First-principles data

Calculations on Ta6PdAu (Pm-3, No. 200) with r2SCAN yield an E_form of -0.1 eV/atom.